{"compound": "Hf-doped rutile TiO2 (1 Hf replacing Ti in 8 formula units)", "system": "(001) film at +2% biaxial strain, space group C2, the ideal rutile cell's axes a ≤ b, single domain at 0 K and fixed strain", "method": "r2SCAN+rVV10 with PBEsol's Born charges and ε∞", "remark": "this method missed its lab check; functionals disagree on how polar it is; the cell is polar, so this may be a frozen ferroelectric's response; undoped rutile TiO2 comes out much too soft", "smallest principal static dielectric constant εs,min": 166, "second-largest eigenvalue of the total (electronic + ionic) dielectric tensor": 186, "largest principal component of the total (electronic + ionic) static dielectric tensor": 286}